Simulation summary

1. MgHg2ZnTe4 [I-42m]: DD-r2SCANH theoretical band gap 1.27 eV
2. In3Ga2B2Bi7 [#160]: PET-OMAD-S (machine-learned potential) lowest optical phonon at the zone centre (negative if imaginary) 16.08 cm⁻¹